Simulation summary

chalcopyrite ZnGeP2 (I-42d, No. 122) was studied in r²SCAN, without spin-orbit coupling, averaged at 300 K, over all directions, where its mean hole mass equals 0.39 mₑ. When it is measured, the hole mass is 0.5 m_e (chalcopyrite).